Calculated properties

Q: What does HSE06 ΔSCF on r2SCAN geometries give for the nearest metal to an H on metal at interstitial H (charge -1) in amorphous In-Ga-Zn oxide (In:Ga:Zn = 5:1:6) (remark: not checked against measurements; a learned potential made the glass; some sites include a lasting rearrangement of the glass; most sites probably have a lower form)?
A: The scatter (1σ) of the core-level In 3d binding-energy shift (over 9 sites where that is In) is 0.23 eV and the scatter (1σ) of the core-level Zn 2p binding-energy shift (over 18 sites where that is Zn) is 0.25 eV.

Q: What does LAK ΔSCF on r2SCAN geometries give for the nearest metal to an H on metal at an O vacancy holding one H (charge -1; with two electrons trapped on metals) in a-InGaZnO (In:Ga:Zn = 1:2:1) (remark: not checked against measurements; a learned potential made the glass; some sites may ionize in a larger cell; most sites are probably less stable than at charge +1)?
A: The scatter (1σ) of the core-level In 3d binding-energy shift (over 4 sites where that is In) is 0.10 eV.

Task: estimate the LAK ΔSCF on r2SCAN geometries result for a metal with a share of the trapped electrons at interstitial H (charge -1; with two electrons trapped on metals) in non-crystalline In-Ga oxide of metal composition In:Ga = 1:1 (remark: not checked against measurements; a learned potential made the glass; some sites may ionize in a larger cell; some sites aren't minima in HSE06; most sites include a lasting rearrangement of the glass; most sites are probably less stable than at charge +1).
Answer: scatter (1σ) of the core-level In 3d binding-energy shift (over 47 sites where that is In) 0.26 eV

Q: What does r2SCAN ΔSCF give for the nearest metal to an H on metal at an O vacancy holding one H (charge -1; with two electrons trapped on metals) in amorphous In-Zn oxide (In:Zn = 2:1) (remark: not checked against measurements; a learned potential made the glass; most sites may ionize in a larger cell; some sites aren't minima in HSE06; some sites include a lasting rearrangement of the glass; most sites are probably less stable than at charge +1)?
A: The scatter (1σ) of the core-level In 3d binding-energy shift (over 12 sites where that is In) is 0.20 eV and the scatter (1σ) of the core-level Zn 2p binding-energy shift (over 8 sites where that is Zn) is 0.12 eV.